DFT-r2SCAN gives ThRhSb in #62 a volume of 24.1 Å³/atom.

DFT-r2SCAN gives Pr3Cu4Ge4 in Immm a volume of 19.0 Å³/atom.

DFT-r2SCAN predicts that SiC: 4H-SiC with 1 C and 1 N added, and 2 Si removed, structure 91e0d0 has an energy from the start of -0.76 eV.

PBE phonon scattering with HSE06-matched bands in an energy-diffusion equation gives Al₃GaAs₄ (0.6 µm, 1e15 cm⁻³ doping) an electrons' drift velocity at breakdown of 0.574 10⁷ cm/s.

DFT-PBEsol gives GaSb at −1.7% strain an energy above the binaries of 0.0 meV per atom.

DFT-r2SCAN predicts that LiCuSnF6 in P312 has a formation energy of -2.47 eV/atom.

r2SCAN+rVV10 predicts that lithium hexafluoroplumbate in #162 has a formation energy of -2.56 eV/atom.

RPBE predicts that the (0 0 1) facet of Ca₂SmNi₂ in #12 has an adsorption energy of N by RPBE of -0.97 eV.